First-principles data

When single Mo atom on free-standing ML 1T-HfS<sub>2</sub> with a top-bottom S vacancy pair at the shortest possible separation (activated state for permeation through the membrane) is calculated with r2SCAN+rVV10, the distance of the atom from the monolayer mid-plane is 1.08 Å, the net Bader charge of Mo is -0.28 e, the shortest Mo–Hf distance d<sub>min</sub> is 2.49 Å, the shortest Mo–S distance d<sub>min</sub> is 2.52 Å and the ΔE<sub>def</sub>(sheet) is 1.29 eV.